Calculated properties

When KLiZnO2 [P3m1] is calculated with HSE, the calculated bandgap is 3.48 eV.
When diniobium carbide [P-3m1, #164] (-1.2% uniaxial strain along [0001]) is calculated with HSE, the atomic volume is 13.8 A^3/atom.